Calculated properties

| Formula | Space group | System | Theory | Result |
|---|---|---|---|---|
| stibnite Sb₂S₃ | Pnma | Mo replacing Sb (Mo_Sb), at the 4c position, 5 × S at ⟨d⟩ = 2.70 Å | HSE06 hybrid DFT | distance between Mo and its nearest neighbor S in the 0 charge state 2.43 Å; displacement of Mo from the lattice site in charge state 0 0.28 Å; distance between Mo and its nearest neighbor S in the -2 charge state 2.44 Å; displacement of Mo from the lattice site in charge state -2 0.27 Å |
| ordered GeSe₀.₇₅S₀.₂₅ | P1̄ | interstitial Mo (Moᵢ), chemically ordered alloy | r2SCAN+rVV10 | distance between Mo and its nearest neighbor S in the +3 charge state 2.41 Å; distance between Mo and its nearest neighbor Ge in the -2 charge state 2.46 Å |